Formula, Symmetry, Case, Functional, Remark, Result, observed
rocksalt lead monotelluride(110) surface, -, 9.1 Å thick film, PBEsol, -, electron affinity 3.93 eV, "PbTe (cubic, Fm-3m): electron affinity 4.6 eV (298 K)"
tetragonal nickel cobalt sulphide (NiCo2S4), "I41/amd, #141", "neutral cobalt interstitial, 28-atom supercell, referenced to the pure elements", LDA, doubtful: it includes the strain energy of another functional's geometry, defect formation energy 0.28 eV, -